Simulation summary

Q: What does r2SCAN+rVV10//rev-vdW-DF2 give for the reaction CHC* → C2* + H* on Si-terminated MnP-type RhSi(011) (axes b < a < c) (remark: not checked against measurements)?
A: The ΔrE for separately adsorbed species is 0.84 eV.

Q: What does rev-vdW-DF2 give for the reaction of adsorbed NH3 with adsorbed F to produce adsorbed NH2 and HF on the Mo/N-terminated (001) surface of β-Mo2N (remark: not checked against measurements; the program warned about an electronic state)?
A: The ΔrE for separately adsorbed species is 1.17 eV.

Task: estimate the r2SCAN on r2SCAN+rVV10 geometries result for the reaction Si-N + H2O → Si-OH + H-N of one molecule with one Si-N bond in Si4O5N2 in non-crystalline form (one bond picked for low TS energy, r = 1.75 Å, attacked Si coordination: 2 O + 2 N, leaving N coordination: 3 Si (115°, 129° to the bond)) (remark: the same calculation in r2SCAN+rVV10 missed its lab check on reaction energies; a learned potential made the glass; the attacked bond doesn't fully break).
Answer: overall reaction energy from the free gas molecule and guest-free glass to the product (negative if downhill) -0.25 eV

Task: estimate the rev-vdW-DF2 result for the decomposition of surface-bound CHCHO to surface-bound C2H2 and oxygen adatom on W(110) (remark: not checked against measurements).
Answer: ΔrE for separately adsorbed species -2.63 eV

Q: What does HSE06-D3(BJ)//r2SCAN+rVV10 give for the reaction benzaldehyde → C7H6O* (in which the surface's Si-N bond parts) on a-Si3N4 with 4.3 NH2/nm² and 4.3 NH/nm² (cell footprint 1.16 nm²) (remark: not checked against measurements; its edge-sharing tetrahedra may be unusually reactive; one patch of a glass that a learned potential made; the slab has a lower form)?
A: The reaction energy before product desorption, relative to the separated reactants, with the surface annealed is -1.54 eV.

Q: What does RPBE//rev-vdW-DF2 give for the elementary step SiH4* → SiH3* + H* at the Ni/Si-terminated (111) surface of NiSi (remark: not checked against measurements)?
A: The ΔrE for separately adsorbed species is -1.19 eV.

Q: What does rev-vdW-DF2 give for the elementary step CH2C(C)CH* + * → CH2CC* + CH* on tetragonal MoSi2(112) with Si termination (remark: not checked against measurements; the surface itself rearranges)?
A: The ΔrE for separately adsorbed species is 0.56 eV.

Q: What does PBE0-D3(BJ) on r2SCAN+rVV10 geometries give for the reaction Si-F + NH3 → Si-NH2 + HF of one molecule with one Si-F bond in fluorosilicate glass (SiOF) with 7% F (modelled as Si36F8O68) (at one 1.58 Å bond picked as typical, with the attacked Si bonded to F at 1.58, O at 1.60, O at 1.62 and O at 1.62 Å, and the leaving F to 1 Si) (remark: the same calculation in r2SCAN+rVV10 missed its lab check on reaction energies; the glass is a bond-switching model)?
A: The reaction energy (relative to the gas-phase molecule and pristine glass, by-product in the gas phase, negative if exothermic) is 0.70 eV.

Task: estimate the ωB97M-V//r2SCAN+rVV10 result for the reaction SiH2Cl* + H* → SiH2* + HCl(g) (elimination from an adsorbed fragment; the group's Cl leaves with the other site's H, and its Si atom bonds to that site) at two neighbouring rebonded atoms at a step's foot (Si-SiH2Cl and Si-H) on otherwise H-covered Si(001)-2×1 with rebonded SB steps (4.73 nm² cell) (remark: not checked against measurements).
Answer: reaction energy including product desorption 2.23 eV, pre-desorption reaction energy (to adsorbed products) 2.01 eV and E_des (product) 0.22 eV

Q: What does r2SCAN+rVV10//rev-vdW-DF2 give for hydrogen abstraction from CH3OH* by acac*, yielding CH3O* and Hacac*, on Mo(321) (Hacac: acetylacetone (enol), acac: acetylacetonate) (remark: not checked against measurements)?
A: The ΔrE for separately adsorbed species is -0.50 eV.

Task: estimate the optB88-vdW//rev-vdW-DF2 result for the surface reaction CH3C(O)2CHC(CH)O* + O* ⟶ CH3C(O)2CC(CH)O* + OH* on the Ru(10-15) slab (remark: not checked against measurements).
Answer: ΔrE for separately adsorbed species 0.13 eV

Q: What does r2SCAN+rVV10//rev-vdW-DF2 give for the surface reaction CCHCHCC_ads → CHCC_ads + CHC_ads at the Al/Ni-terminated (110) surface of NiAl (remark: not checked against measurements)?
A: The ΔrE for separately adsorbed species is 0.62 eV.